## SrCdS₂O₈ (space group No. 148)
HSE06 results
effective mass of electrons: 0.58 m0

## Co₄Ni₃Ga (space group No. 139), with the lattice vectors of Pt₄Ni₃Ga
r²SCAN results
electronic density of states near the Fermi level (within about 0.2 eV): 1.046 states/eV per atom
spin polarization near the Fermi level: -67.70 %
maximum site-projected spin moment: 1.950 μB